1. Cu8Ga7O16Os (space group P1): r²SCANh energy of formation -1.2 eV/atom
2. GeTe3Tl3 (space group P-1): r2SCAN meta-GGA net moment 0.0 μB/atom